Computed values

| Crystal | Case | Method | Remark | Result |
|---|---|---|---|---|
| W native oxide, modeled as a-WO₃ with 4.1 OH/nm² | bis(ethylcyclopentadienyl)ruthenium adsorbed, 1.46 nm² slab cell, gas phase at 10 Pa | transition-state theory on optB88-vdW//r2SCAN+rVV10 | not checked against measurements; one patch of a glass that a learned potential made | common logarithm of the fraction of sites occupied by the intact molecule at equilibrium at 250 °C, disregarding reactions -2.0 |
| pristine m-ZrO₂(1̄11) after substitution of S for 10.5 O/nm² | reaction O(surface) + 1/2 S2(g) → S(surface) + 1/2 O2(g), surface area of 1.33 nm² per cell | r2SCAN+rVV10 | not checked against measurements; a rebuilt layer, which a real surface needn't reach | mean reaction energy between zero coverage and this coverage 2.14 eV |